DFT results

We ran rev-vdW-DF2 on Rh(100) slab with an Al(CH3) adsorbate layer (slab cell with a surface area of 1.16 nm²) (remark: the surface itself rearranges; a forced packing, past saturation) and found that its φ (coverage 13.8 nm⁻²) is 4.28 eV and its layer-averaged Bader charge of the adsorbates at a surface density of 13.8 nm⁻² is 1.23 e.

When a suspended (100)-oriented film, 1.07 nm in thickness, of copper (Fm-3m, #225) (slab of 6 atomic layers, ordered N adlayer (7.8 atoms/nm²) on the top surface) is calculated with PBEsol on rescaled r2SCAN geometries (remark: this method missed its lab check on elements' work functions), the average work function of the top and bottom surfaces is 4.71 eV.

We ran r2SCAN+rVV10 on initially bare Ru(10-10), after adsorbing 17.4 Br per nm² (0.92 nm² cell) (remark: a lower structure may exist; a rebuilt layer, which a real surface needn't reach; its electronic state is in doubt; r2SCAN+rVV10's magnetism here may be an artefact; this method missed its lab check on level shifts) and found that its electron work function is 6.25 eV and its shift in work function (ΔΦ) caused by the surface modification is 1.39 eV.

We ran rev-vdW-DF2//r2SCAN+rVV10 on initially clean Nb(110) after adsorption of 3.3 H atoms per nm² (0.92 nm² slab cell) (remark: r2SCAN+rVV10 missed its lab check on level shifts) and found that its electron work function is 4.66 eV and its shift in work function (ΔΦ) caused by the surface modification is -0.06 eV.

When an isolated [2-1-10] wire in vacuum, 1.06 nm in diameter, of Cu2Al3 (P-3m1, #164) (25 atoms/cell, cell formula Al15Cu10) is calculated with r²SCAN (remark: this method missed its lab check on elements' work functions; magnetic here, unlike the bulk, perhaps spuriously; not relaxed again in its lowest spin state), the Φ is 4.36 eV.

When a suspended (001)-oriented film, 1.94 nm in thickness, of zirconium trialuminide (I4/mmm, #139) (D0_23, 13 layers, both faces aluminum-terminated, cutting plane 2.14 Å above the next aluminum/zirconium layer) is calculated with PBEsol on rescaled r2SCAN geometries (remark: this method missed its lab check on elements' work functions), the Φ is 4.21 eV.

When a layer of adsorbed Al(CH3) on the Al/Cu-terminated (101) facet of θ-CuAl2 (slab cell with a surface area of 1.41 nm²) is calculated with rev-vdW-DF2, the φ (coverage 0.7 nm⁻²) is 4.53 eV, the layer-averaged Bader charge of the adsorbates at a surface density of 0.7 nm⁻² is 0.45 e, the φ (coverage 4.3 nm⁻²) is 4.50 eV, the layer-averaged Bader charge of the adsorbates at a surface density of 4.3 nm⁻² is 0.38 e, the φ (coverage 5.7 nm⁻²) is 4.54 eV and the layer-averaged Bader charge of the adsorbates at a surface density of 5.7 nm⁻² is 0.39 e.

When a suspended (0001)-oriented film, 3.02 nm in thickness, of molybdenum monophosphide (P-6m2, #187) (ordered array of 5.5 fluorine adatoms per nm² on the upper face of 19 atomic layers ending in molybdenum on both sides) is calculated with PBEsol on rescaled r2SCAN geometries (remark: this method missed its lab check on elements' work functions), the average work function of the top and bottom surfaces is 4.44 eV.

When an isolated [100] wire in vacuum, 0.48 nm in diameter, of purple gold (Fm-3m, #225) (6 atoms/cell, cell formula Al4Au2) is calculated with PBEsol on rescaled r2SCAN geometries (remark: this method missed its lab check on elements' work functions), the Φ is 4.05 eV.

We ran PBEsol on rescaled r2SCAN geometries on a suspended (10-10)-oriented film, 1.68 nm in thickness, of dipalladium silicide (P-62m, #189) (21 atomic planes, both surfaces ending in Pd 0.34 Å above the adjacent Si plane as cut) (remark: this method missed its lab check on elements' work functions) and found that its Φ is 4.76 eV.

We ran r²SCAN on a suspended (01-11)-oriented film, 0.7 nm in thickness, of tantalum heminitride (P-3m1, #164) (9 atomic planes, both surfaces ending in Ta 0.18 Å above the adjacent N plane as cut) (remark: this method missed its lab check on elements' work functions) and found that its Φ is 3.77 eV.

When an adlayer of cod on Al/Cu-terminated η2-CuAl(001) (axes b < c < a) (1.23 nm² cell, cod: 1,5-cyclooctadiene) is calculated with rev-vdW-DF2 (remark: a forced packing, past saturation), the φ (coverage 4.1 nm⁻²) is 4.25 eV and the layer-averaged Bader charge of the adsorbates at a surface density of 4.1 nm⁻² is -1.08 e.